Relaxed structures from a DFT study of these cases:
- the reaction Mg(SCH3)* + F* + CH3SH(g) → Mg(SCH3)2* + HF(g) at a top Mg atom (originally bonded to 5 F) on MgF2(110)
- the reaction Mg(SCH3)2* → Mg vacancy + Mg(SCH3)2(g) at a top Mg atom (originally bonded to 5 F) on MgF2(110)
- the reaction Mg* + 2 F* → Mg vacancy + MgF2(g) at a top Mg atom (originally bonded to 5 F) on MgF2(110)
- the reaction Mg* + 2 F* + 2 CH3SH(g) → Mg vacancy + Mg(SCH3)2(g) + 2 HF(g) at a top Mg atom (originally bonded to 5 F) on MgF2(110)
- the vacancy left by removing a top Mg atom (originally bonded to 5 F) and 2 F on MgF2(110)
- the etch reaction MgF2(s) + 2 CH3SH(g) → Mg(SCH3)2(g) + 2 HF(g) of bulk MgF2 (P42/mnm)
- a top Mg atom (originally bonded to 5 F) carrying 1 SCH3 (the surface has 1 F fewer) on MgF2(110)
- a top Mg atom (originally bonded to 5 F) carrying 2 SCH3 (the surface has 2 F fewer) on MgF2(110)

They can include metastable forms and reference structures, such as a clean host or a free molecule. Learned potentials proposed many of the starting structures, and made any amorphous part.

A slab (C2F94H6Mg48S2), relaxed in r2SCAN+rVV10 with the first 40 atoms held:
152
Lattice="13.0206 0 0 6.5103 12.1487 0 0 0 30" pbc="T T F"
F 0.002 -0.001 6
F 6.512 -0.001 6
F 6.512 3.036 6
F 13.023 3.036 6
F 6.512 6.074 6
F 13.022 6.073 6
F 6.512 9.111 6
F 13.022 9.111 6
Mg 6.51 1.518 7.135
Mg 13.02 1.518 7.135
Mg 6.51 4.555 7.135
Mg 13.02 4.555 7.135
Mg 6.51 7.592 7.135
Mg 13.02 7.592 7.135
Mg 6.51 10.629 7.135
Mg 13.02 10.629 7.135
F 2.028 1.517 7.167
F 4.482 1.518 7.162
F 8.538 1.517 7.167
F 10.992 1.518 7.162
F 4.481 4.555 7.162
F 8.538 4.554 7.167
F 10.992 4.554 7.162
F 15.048 4.555 7.167
F 4.481 7.592 7.163
F 8.538 7.591 7.167
F 10.992 7.591 7.162
F 15.048 7.592 7.167
F 8.538 10.629 7.167
F 10.992 10.629 7.162
F 15.048 10.629 7.167
F 17.503 10.629 7.162
Mg 3.255 -0.001 7.346
Mg 9.765 -0.001 7.346
Mg 3.255 3.036 7.346
Mg 9.765 3.036 7.346
Mg 3.255 6.074 7.346
Mg 9.765 6.073 7.346
Mg 9.765 9.11 7.346
Mg 16.275 9.111 7.346
F 6.499 0 8.545
F 6.496 6.071 8.544
F 13.001 6.066 8.548
F 6.487 9.114 8.546
F 12.99 9.112 8.542
F 13.008 0.002 8.557
F 6.499 3.037 8.557
F 13.005 3.032 8.559
F 16.326 9.122 9.245
F 3.298 0.018 9.274
F 9.801 0.006 9.257
F 3.303 3.029 9.287
F 9.802 3.035 9.258
F 3.303 6.049 9.252
F 9.8 6.067 9.253
F 9.807 9.117 9.252
F 14.324 7.596 10.44
Mg 0.034 0.005 10.547
F 1.322 1.519 10.514
F 7.826 1.521 10.496
Mg 9.783 1.519 10.533
Mg 6.54 3.037 10.543
F 14.334 4.543 10.496
F 7.825 4.555 10.49
Mg 9.784 4.555 10.526
Mg 6.539 6.085 10.514
Mg 13.051 6.065 10.531
F 7.825 7.608 10.452
Mg 9.777 7.59 10.512
Mg 16.28 7.598 10.485
Mg 6.526 9.117 10.524
Mg 13.034 9.101 10.518
F 7.82 10.628 10.486
Mg 9.773 10.633 10.529
F 14.337 10.609 10.452
Mg 16.29 10.632 10.524
Mg 13.055 12.136 10.513
Mg 3.282 1.528 10.61
F 5.25 1.515 10.599
F 11.74 1.519 10.598
Mg 13.053 3.031 10.552
Mg 3.271 4.542 10.581
F 11.74 4.547 10.589
F 5.242 4.556 10.608
F 5.225 7.593 10.57
F 11.736 7.577 10.572
F 11.739 10.629 10.584
F 18.249 10.643 10.583
F 9.705 3.045 11.8
F 9.715 6.078 11.793
F 16.165 6.131 11.755
F 9.743 9.091 11.785
F 16.232 9.104 11.776
F 9.7 12.109 11.834
F 16.212 12.144 11.798
F 3.21 3.046 11.897
F 0.123 0.026 12.548
F 6.722 6.141 12.486
F 13.149 6.055 12.519
F 6.62 9.125 12.506
F 13.145 9.063 12.501
F 13.24 12.068 12.486
F 6.708 3.046 12.584
F 13.136 3.018 12.556
F 4.675 1.458 13.401
F 4.619 4.788 13.433
Mg 16.285 6.135 13.648
F 10.98 1.514 13.692
Mg 9.822 3.055 13.704
F 11.029 4.59 13.741
Mg 9.789 6.067 13.699
Mg 9.802 9.067 13.69
Mg 16.325 9.113 13.681
F 17.554 10.603 13.716
Mg 10.01 12.053 13.74
Mg 16.322 12.126 13.706
Mg 6.557 4.648 13.841
F 4.539 7.617 13.81
F 11.043 7.56 13.831
F 11.115 10.494 13.777
Mg 6.599 1.412 13.855
Mg 3.641 3.162 13.872
Mg 13.108 4.528 13.94
Mg 13.066 7.55 13.928
Mg 6.56 7.641 13.905
Mg 13.114 10.539 13.902
Mg 6.571 10.655 13.922
Mg 12.917 1.518 13.974
F 8.573 4.535 14.049
F 15.186 4.603 14.038
F 8.586 7.58 13.976
F 15.091 7.627 13.955
F 8.623 10.582 13.953
F 15.118 10.618 14.006
F 8.585 1.526 14.057
S 2.191 1.524 14.904
F 6.518 6.12 15.045
F 12.947 12.063 15.008
F 12.653 3.066 15.088
F 13.024 6.042 15.076
F 6.506 9.14 15.064
F 13.043 9.057 15.075
F 19.169 12.114 15.084
S 5.679 3.012 15.578
C 1.943 1.524 16.701
H 1.367 0.638 16.958
H 1.376 2.416 16.953
H 6.412 4.833 16.991
C 6.312 3.758 17.116
H 2.912 1.523 17.194
H 7.277 3.316 17.353
H 5.615 3.536 17.92

A slab (C2F94H6Mg48S2), relaxed in r2SCAN+rVV10 with the first 40 atoms held:
152
Lattice="13.0206 0 0 6.5103 12.1487 0 0 0 30" pbc="T T F"
F 0.002 -0.001 6
F 6.512 -0.001 6
F 6.512 3.036 6
F 13.023 3.036 6
F 6.512 6.074 6
F 13.022 6.073 6
F 6.512 9.111 6
F 13.022 9.111 6
Mg 6.51 1.518 7.135
Mg 13.02 1.518 7.135
Mg 6.51 4.555 7.135
Mg 13.02 4.555 7.135
Mg 6.51 7.592 7.135
Mg 13.02 7.592 7.135
Mg 6.51 10.629 7.135
Mg 13.02 10.629 7.135
F 2.028 1.517 7.167
F 4.482 1.518 7.162
F 8.538 1.517 7.167
F 10.992 1.518 7.162
F 4.481 4.555 7.162
F 8.538 4.554 7.167
F 10.992 4.554 7.162
F 15.048 4.555 7.167
F 4.481 7.592 7.163
F 8.538 7.591 7.167
F 10.992 7.591 7.162
F 15.048 7.592 7.167
F 8.538 10.629 7.167
F 10.992 10.629 7.162
F 15.048 10.629 7.167
F 17.503 10.629 7.162
Mg 3.255 -0.001 7.346
Mg 9.765 -0.001 7.346
Mg 3.255 3.036 7.346
Mg 9.765 3.036 7.346
Mg 3.255 6.074 7.346
Mg 9.765 6.073 7.346
Mg 9.765 9.11 7.346
Mg 16.275 9.111 7.346
F 6.497 0.001 8.546
F 13.004 0.005 8.55
F 6.502 6.071 8.544
F 6.483 9.111 8.544
F 12.996 9.109 8.543
F 6.501 3.033 8.558
F 13.005 3.039 8.559
F 13.006 6.069 8.556
F 9.811 9.105 9.249
F 16.318 9.111 9.249
F 3.297 0.021 9.256
F 9.801 0.006 9.253
F 3.302 3.044 9.287
F 9.8 3.037 9.258
F 3.3 6.053 9.27
F 9.796 6.066 9.257
Mg 0.029 0.007 10.534
F 1.313 1.526 10.501
F 7.826 1.511 10.492
Mg 9.785 1.517 10.526
Mg 6.537 3.027 10.545
F 7.823 4.545 10.503
F 14.342 4.55 10.51
Mg 9.781 4.553 10.532
Mg 6.545 6.083 10.511
Mg 13.054 6.066 10.544
F 7.825 7.61 10.453
Mg 9.778 7.591 10.524
F 14.324 7.598 10.471
Mg 16.28 7.594 10.513
Mg 6.526 9.119 10.523
Mg 13.032 9.103 10.519
F 7.818 10.63 10.458
Mg 9.772 10.63 10.5
F 14.335 10.613 10.457
Mg 16.289 10.633 10.513
Mg 13.047 12.134 10.517
Mg 3.269 1.532 10.577
F 5.24 1.513 10.606
F 11.741 1.526 10.587
Mg 13.053 3.04 10.552
Mg 3.283 4.547 10.614
F 5.25 4.555 10.593
F 11.739 4.553 10.595
F 5.227 7.59 10.582
F 11.736 7.575 10.579
F 11.736 10.626 10.567
F 18.248 10.642 10.573
F 9.706 3.027 11.8
F 9.698 6.075 11.796
F 16.166 6.132 11.813
F 9.72 9.116 11.782
F 16.261 9.127 11.778
F 9.7 12.108 11.777
F 16.235 12.143 11.794
F 3.212 3.017 11.895
F 0.129 0.014 12.521
F 13.139 6.04 12.546
F 6.728 6.149 12.485
F 6.638 9.147 12.508
F 13.119 9.083 12.5
F 13.214 12.074 12.491
F 6.691 2.988 12.587
F 13.136 3.059 12.557
F 4.619 4.67 13.309
F 4.655 1.337 13.555
F 11.043 1.491 13.736
Mg 9.815 3.016 13.702
F 10.966 4.558 13.709
Mg 9.785 6.087 13.704
Mg 3.458 6.192 13.715
F 11.028 7.608 13.716
Mg 9.811 9.111 13.688
Mg 16.319 9.157 13.681
Mg 9.806 12.111 13.677
Mg 16.33 12.147 13.701
Mg 6.533 4.622 13.815
F 4.599 7.723 13.782
F 11.056 10.604 13.814
F 17.571 10.652 13.837
Mg 6.617 1.375 13.892
Mg 13.119 1.544 13.938
Mg 3.64 2.969 13.87
Mg 13.066 7.555 13.915
Mg 6.595 7.659 13.908
F 15.12 7.656 13.938
Mg 13.079 10.553 13.903
F 15.11 10.638 13.948
Mg 6.572 10.663 13.934
F 2.174 1.493 14.026
F 8.601 1.52 14.048
F 8.552 4.534 14.041
Mg 12.909 4.551 13.976
F 8.597 7.601 14.019
F 8.594 10.613 13.96
S 15.209 4.578 14.924
F 6.401 6.112 15.005
F 13.034 0.028 15.075
F 12.671 3.004 15.092
F 12.652 6.101 15.085
F 6.543 9.148 15.078
F 13.01 9.06 15.063
F 13.083 12.041 15.058
S 5.715 2.992 15.571
C 14.938 4.581 16.717
H 14.315 3.722 16.952
H 14.416 5.498 16.977
C 6.306 3.735 17.124
H 6.218 4.817 17.066
H 2.877 4.516 17.224
H 7.346 3.459 17.282
H 5.71 3.347 17.946

A slab (C2F94H6Mg48S2), relaxed in r2SCAN+rVV10 with the first 40 atoms held:
152
Lattice="13.0206 0 0 6.5103 12.1487 0 0 0 30" pbc="T T F"
F 0.002 -0.001 6
F 6.512 -0.001 6
F 6.512 3.036 6
F 13.023 3.036 6
F 6.512 6.074 6
F 13.022 6.073 6
F 6.512 9.111 6
F 13.022 9.111 6
Mg 6.51 1.518 7.135
Mg 13.02 1.518 7.135
Mg 6.51 4.555 7.135
Mg 13.02 4.555 7.135
Mg 6.51 7.592 7.135
Mg 13.02 7.592 7.135
Mg 6.51 10.629 7.135
Mg 13.02 10.629 7.135
F 2.028 1.517 7.167
F 4.482 1.518 7.162
F 8.538 1.517 7.167
F 10.992 1.518 7.162
F 4.481 4.555 7.162
F 8.538 4.554 7.167
F 10.992 4.554 7.162
F 15.048 4.555 7.167
F 4.481 7.592 7.163
F 8.538 7.591 7.167
F 10.992 7.591 7.162
F 15.048 7.592 7.167
F 8.538 10.629 7.167
F 10.992 10.629 7.162
F 15.048 10.629 7.167
F 17.503 10.629 7.162
Mg 3.255 -0.001 7.346
Mg 9.765 -0.001 7.346
Mg 3.255 3.036 7.346
Mg 9.765 3.036 7.346
Mg 3.255 6.074 7.346
Mg 9.765 6.073 7.346
Mg 9.765 9.11 7.346
Mg 16.275 9.111 7.346
F 6.497 0 8.545
F 13.004 0.004 8.55
F 6.502 6.072 8.543
F 6.483 9.11 8.545
F 12.995 9.109 8.543
F 6.501 3.033 8.557
F 13.005 3.039 8.559
F 13.007 6.069 8.555
F 9.811 9.105 9.249
F 16.318 9.111 9.248
F 3.296 0.021 9.256
F 9.801 0.006 9.253
F 3.302 3.045 9.287
F 9.8 3.038 9.258
F 3.3 6.053 9.269
F 9.796 6.066 9.257
Mg 0.029 0.007 10.534
F 1.314 1.525 10.501
F 7.826 1.511 10.491
Mg 9.785 1.517 10.526
Mg 6.537 3.027 10.543
F 7.823 4.545 10.503
F 14.342 4.549 10.51
Mg 9.781 4.553 10.533
Mg 6.545 6.084 10.51
Mg 13.055 6.065 10.544
F 7.825 7.61 10.452
Mg 9.778 7.591 10.524
F 14.324 7.599 10.47
Mg 16.279 7.594 10.513
Mg 6.526 9.119 10.523
Mg 13.031 9.103 10.519
F 7.818 10.629 10.458
Mg 9.772 10.629 10.5
F 14.335 10.613 10.457
Mg 16.289 10.634 10.512
Mg 13.047 12.134 10.517
Mg 3.27 1.531 10.578
F 5.24 1.513 10.605
F 11.741 1.526 10.587
Mg 13.053 3.04 10.552
Mg 3.283 4.547 10.616
F 5.25 4.555 10.592
F 11.739 4.553 10.595
F 5.226 7.59 10.581
F 11.735 7.574 10.579
F 11.735 10.626 10.566
F 18.248 10.643 10.571
F 9.706 3.027 11.801
F 9.697 6.075 11.796
F 16.164 6.134 11.813
F 9.721 9.116 11.782
F 16.261 9.129 11.777
F 9.7 12.108 11.776
F 16.236 12.144 11.794
F 3.214 3.015 11.896
F 0.128 0.014 12.521
F 13.14 6.039 12.546
F 6.728 6.15 12.482
F 6.635 9.148 12.507
F 13.116 9.083 12.499
F 13.213 12.073 12.489
F 6.688 2.987 12.585
F 13.136 3.06 12.556
F 4.615 4.674 13.307
F 4.656 1.335 13.556
F 11.043 1.491 13.739
Mg 9.815 3.016 13.706
F 10.965 4.559 13.712
Mg 9.781 6.085 13.705
Mg 3.454 6.195 13.715
F 11.026 7.607 13.72
Mg 9.81 9.111 13.688
Mg 16.318 9.158 13.68
Mg 9.804 12.111 13.677
Mg 16.33 12.147 13.701
Mg 6.53 4.623 13.81
F 4.597 7.725 13.782
F 11.055 10.604 13.817
F 17.57 10.651 13.839
Mg 6.618 1.374 13.889
Mg 13.12 1.544 13.939
Mg 3.647 2.97 13.875
Mg 13.064 7.556 13.915
Mg 6.592 7.659 13.907
F 15.118 7.657 13.936
Mg 13.078 10.554 13.903
F 15.108 10.64 13.946
Mg 6.571 10.662 13.934
F 2.175 1.494 14.028
F 8.601 1.52 14.045
F 8.551 4.533 14.042
Mg 12.912 4.551 13.977
F 8.594 7.6 14.017
F 8.593 10.612 13.958
S 15.213 4.578 14.931
F 6.396 6.111 15.001
F 0.015 0.028 15.075
F 12.673 3.005 15.092
F 12.655 6.101 15.085
F 6.543 9.147 15.078
F 13.015 9.06 15.063
F 13.082 12.042 15.057
S 5.72 2.993 15.566
C 14.928 4.575 16.723
H 14.352 3.683 16.959
H 14.352 5.463 16.972
C 6.282 3.78 17.108
H 6.007 4.832 17.099
H 7.364 3.695 17.186
H 2.865 4.567 17.239
H 5.823 3.268 17.95

A slab (C2F94H6Mg48S2), relaxed in r2SCAN+rVV10 with the first 40 atoms held:
152
Lattice="13.0206 0 0 6.5103 12.1487 0 0 0 30" pbc="T T F"
F 0.002 -0.001 6
F 6.512 -0.001 6
F 6.512 3.036 6
F 13.023 3.036 6
F 6.512 6.074 6
F 13.022 6.073 6
F 6.512 9.111 6
F 13.022 9.111 6
Mg 6.51 1.518 7.135
Mg 13.02 1.518 7.135
Mg 6.51 4.555 7.135
Mg 13.02 4.555 7.135
Mg 6.51 7.592 7.135
Mg 13.02 7.592 7.135
Mg 6.51 10.629 7.135
Mg 13.02 10.629 7.135
F 2.028 1.517 7.167
F 4.482 1.518 7.162
F 8.538 1.517 7.167
F 10.992 1.518 7.162
F 4.481 4.555 7.162
F 8.538 4.554 7.167
F 10.992 4.554 7.162
F 15.048 4.555 7.167
F 4.481 7.592 7.163
F 8.538 7.591 7.167
F 10.992 7.591 7.162
F 15.048 7.592 7.167
F 8.538 10.629 7.167
F 10.992 10.629 7.162
F 15.048 10.629 7.167
F 17.503 10.629 7.162
Mg 3.255 -0.001 7.346
Mg 9.765 -0.001 7.346
Mg 3.255 3.036 7.346
Mg 9.765 3.036 7.346
Mg 3.255 6.074 7.346
Mg 9.765 6.073 7.346
Mg 9.765 9.11 7.346
Mg 16.275 9.111 7.346
F -0.001 -0.001 8.535
F 6.517 0.017 8.533
F 13.019 3.04 8.538
F 6.515 6.064 8.537
F 13.029 6.074 8.545
F 6.516 9.103 8.54
F 13.028 9.102 8.546
F 6.515 3.043 8.56
F 3.264 0.04 9.281
F 9.728 0.001 9.257
F 3.268 3.016 9.302
F 9.72 3.041 9.255
F 3.255 6.047 9.275
F 9.731 6.077 9.258
F 9.749 9.111 9.251
F 16.261 9.096 9.257
Mg 9.752 1.514 10.518
F 11.696 1.516 10.469
Mg 6.496 3.05 10.527
Mg 13.002 3.036 10.505
Mg 9.761 4.562 10.517
F 11.704 4.566 10.473
Mg 6.497 6.103 10.483
Mg 13.012 6.071 10.523
F 5.208 7.606 10.492
F 7.803 7.603 10.531
Mg 9.762 7.598 10.528
F 11.716 7.583 10.504
Mg 16.275 7.58 10.537
Mg 6.501 9.127 10.516
Mg 13.015 9.098 10.534
F 7.796 10.63 10.526
Mg 9.765 10.643 10.527
F 11.73 10.611 10.474
F 14.32 10.609 10.497
Mg 16.267 10.622 10.526
F 18.211 10.625 10.466
Mg 13.01 12.123 10.478
Mg 19.518 12.147 10.504
F 1.275 1.523 10.556
F 5.235 1.528 10.615
F 7.789 1.536 10.579
Mg 3.244 4.528 10.593
F 5.228 4.566 10.572
F 7.795 4.57 10.59
F 14.301 4.555 10.564
F 14.319 7.579 10.556
Mg 3.245 1.519 10.714
F 9.736 0.008 11.812
F 9.774 3.042 11.79
F 3.321 6.086 11.843
F 9.772 6.059 11.819
F 9.81 9.103 11.778
F 16.284 9.112 11.808
F 9.801 12.046 11.848
F 3.288 3.105 11.917
F 13.1 12.034 12.433
F 12.797 3.058 12.464
F 12.944 6.098 12.505
F 6.484 6.181 12.471
F 6.442 9.135 12.502
F 12.996 9.098 12.527
F 19.329 12.094 12.456
F 6.593 3.124 12.642
F 1.839 1.402 13.339
F 4.519 1.483 13.534
Mg 6.433 1.4 13.629
Mg 9.697 0.001 13.726
Mg 9.841 3.036 13.682
F 14.988 4.551 13.71
Mg 9.798 6.118 13.734
Mg 16.277 9.115 13.72
Mg 9.787 9.154 13.683
Mg 12.967 1.486 13.795
Mg 6.71 4.779 13.754
Mg 16.206 6.074 13.761
F 8.559 7.647 13.759
F 8.492 10.585 13.847
Mg 3.193 0.008 13.893
F 8.472 1.608 13.891
F 8.601 4.514 13.934
Mg 13.022 4.555 13.872
F 4.488 7.602 13.947
Mg 13.017 7.595 13.943
F 15.034 7.617 13.891
Mg 6.527 7.692 13.917
F 11.007 10.623 13.922
F 15.018 10.619 13.911
F 17.457 10.647 13.939
Mg 6.482 10.653 13.905
F 10.942 1.494 13.953
Mg 2.965 2.801 14.028
F 11.005 4.578 13.964
F 11 7.616 13.97
Mg 12.995 10.608 13.961
S 4.636 4.377 14.873
F 12.988 0.032 15.008
F 6.559 0.094 14.97
F 13.175 2.991 14.956
F 6.921 6.182 15.026
F 13.078 6.051 15.051
F 13.05 9.101 15.101
F 6.485 9.16 15.084
S 3.272 1.262 16.049
H 0.93 1.399 16.721
C 4.658 4.689 16.667
H 5.416 5.44 16.872
H 3.676 5.033 16.985
C 1.855 1.073 17.184
H 4.876 3.743 17.156
H 1.759 0.03 17.476
H 2.054 1.672 18.072
